When HfSnSe3 [Pnma, No. 62] (temperature: 300) is calculated with Boltzmann equation in r2SCAN+rVV10, the isotropic average of the lattice thermal conductivity tensor at 300 K (Boltzmann transport, r2SCAN meta-GGA) is 1.76 W/(m·K), the minimum principal component of κph(300 K) from the BTE at the r²SCAN level is 0.59 W/(m·K), the ratio of κL in the most conductive direction to that in the least conductive at 300 K (Boltzmann transport, r²SCAN) is 6.59, the mean relative phonon linewidth at 300 K (BTE, r2SCAN) is 2.61 % and the coherence fraction κC/(κP + κC) at 300 K from r2SCAN BTE calculations is 5.70 %. We ran a learned potential, quasi-harmonic to first order, on a structure that the potential relaxed and DFT didn't on Cu4AgCd2 [R-3] and found that its direction-averaged linear CTE at 300 K (MLIP) is 19.0 10⁻⁶/K, its MLIP-predicted mode-averaged Gruneisen parameter at T = 300 K is 2.20, its thermal pressure coefficient at 300 K from a machine-learning potential is 5.88 MPa/K, its linear thermal expansion coefficient along the a axis at 300 K from a machine-learning potential is 19.6 10⁻⁶/K, its linear thermal expansion coefficient along the b axis at 300 K from a machine-learned potential is 19.6 10⁻⁶/K and its linear thermal expansion coefficient αc at 300 K calculated with a machine learning interatomic potential is 17.6 10⁻⁶/K. We ran DFT (r2SCAN) on ZnBeO2 [I-42d, No. 122] and found that its mean linear thermal expansion coefficient at 300 K within the full quasi-harmonic approximation (r2SCAN) is 5.5 10⁻⁶/K, its r²SCAN fraction of the positive part of CTE(300 K) compensated by modes with γi < 0 is 4 % and its ratio of lattice thermal conductivity to coefficient of linear thermal expansion at 300 K (r2SCAN) is 4.97 MW/m. We ran hybrid DFT (HSE06) on MgNb4O10 [P1, No. 1] and found that its calculated direct gap Eg^dir is 1.32 eV. When VGa3Sb4 [P-43m, No. 215] is calculated with hybrid DFT (HSE06), the calculated direct gap Eg^dir is 1.32 eV and the calculated band gap including spin-orbit coupling is 1.28 eV. We ran r2SCAN+rVV10 on Na2HgCl4 [Cmmm] and found that its modulus of rigidity is 11 GPa and its modulus of elasticity in tension is 29 GPa. We ran Meep, on r2SCAN on Y8Ir13Cu3 [R-3m, No. 166] (gap: HSE06, wavelength: 193, period: 100, width: 30, height: 150) and found that its wire-grid polarizer extinction ratio at 193 nm is 20.6 dB and its WGP transmittance at 193 nm is 29 %. When wurtzite LaN [P63mc] is calculated with DFT (r2SCAN), the maximum longitudinal piezoelectric constant e33 is 1.99 C/m², the piezoelectric charge coefficient d33 along the direction of its maximum is 82.7 pC/N, the highest longitudinal piezoelectric g constant is 234.1 mV m/N, the largest shear piezoelectric strain constant is 86.8 pC/N, the hydrostatic piezoelectric charge coefficient is 24.0 pC/N and the highest piezoelectric coupling k² for thickness-longitudinal vibration is 21.3 %.